Formula  Symmetry  System  Theory  Remark  Result
Zr2TiNb2N5  I4mm  Se substituting for N (next to 2 Nb and 4 Zr), 1 in 25  MACE-MPA-0 (machine-learned potential)  -  energy of substitution 3.88 eV
Ag3BiTe4  C2/m  neutral Te vacancy (next to 4 Ag and 2 Bi), 24-atom cell, from the pure elements  DFT (PBEsol)  -  formation energy 1.12 eV
Mg3Y3AuAgCu  P3  neutral Ag-on-Mg antisite, 27-atom cell, from the pure elements  r²SCAN+D3(BJ)  -  formation energy 0.03 eV
ScInCS  P2/m  -  PET-OMat-S (machine-learned potential)  -  average volume per atom 16.3 Å³/atom
Pb6Sn2Se2AsTe5  R3m  middle pair  TM  doubtful: it includes the strain energy of another functional's geometry  pair interaction energy (negative = attractive) 0.170 eV
γ-Nb4N3  I4/mmm  Cl substituting for N (site 1 of 2), 1 in 15  r²SCAN+SOC  doubtful: it includes the strain energy of another functional's geometry  energy of substitution 3.94 eV
TaIr (100)  Pmma  film thickness 20.6 Å  DFT (PBEsol)  -  computed band gap 0.00 eV
Mn2Pd6Ag  C2/m  -  DFT (PBEsol)  not the ground state  average volume per atom 14.7 Å³/atom